DFT results

elemental silicon, substitutional copper, charge +1, spin 1, about C3v symmetry, nucleus: Si with 4 Si at 2.35 to 2.36 Å, 5.94 Å from the atom with the most spin, mean of 6 alike; HSE06 (remark: the ground state is unsure; the isotropic part lacks core polarization); Si-29 contact hyperfine constant: -6.39 MHz; anisotropic HF interaction constant b for ²⁹Si (defined by A∥ = a + 2b): -2.32 MHz